Simulation summary

α′-Ag3In (Pm-3m) by PBEsol+D3(BJ) (remark: doubtful) → DOS within ~0.4 eV of EF 0.326 states/eV per atom